G₀W₀@r2SCAN run on Y3TaN4 (Cmmm) finished: excited-electron lifetime at 2 eV from one-shot GW = 4.6 fs, G0W0 electron inelastic mean free path at 2 eV = 2.3 nm, G0W0 electron inelastic mean free path at 5 eV = 1.0 nm, G0W0 quasiparticle lifetime of holes 2 eV below the Fermi level = 6.4 fs, G0W0 hole inelastic mean free path at 2 eV = 3.9 nm
G₀W₀@r2SCAN run on Ti2TaCo (P4/mmm) finished: excited-electron lifetime at 2 eV from one-shot GW = 4.2 fs, G0W0 electron inelastic mean free path at 2 eV = 1.3 nm, G0W0 electron inelastic mean free path at 5 eV = 0.4 nm, G0W0 quasiparticle lifetime of holes 2 eV below the Fermi level = 5.7 fs, G0W0 hole inelastic mean free path at 2 eV = 1.2 nm
G₀W₀@r2SCAN run on ordered ScSe0.5S0.5 (R-3m) finished: excited-electron lifetime at 2 eV from one-shot GW = 2.41 fs, G0W0 electron inelastic mean free path at 2 eV = 0.6 nm, G0W0 electron inelastic mean free path at 5 eV = 0.5 nm, G0W0 quasiparticle lifetime of holes 2 eV below the Fermi level = 1.8 fs, G0W0 hole inelastic mean free path at 2 eV = 0.7 nm